Calculated properties

freestanding Hf$_{0.5}$Zr$_{0.5}$O$_{2}$ membrane with (101) faces and 8 cation layers, derived from the monoclinic P21/c polymorph, Hf and Zr in alternate planes, with 3 H2O taken up on each face per 41 Å² cell by PBEsol on r2SCAN+rVV10 geometries (remark: not checked against measurements) -> relative energy ΔE taking the bulk m-phase (P21/c) and isolated H$_{2}$O at 0 K as zero -11.2 meV per cation